DFT results

1. BaCuSn3 (I4mm): TM volume 25.8 Å³ per atom
2. trigonal Y₃LuO₆ (yttrium lutetium oxide) (#156): r2SCAN volume 13.3 Å³ per atom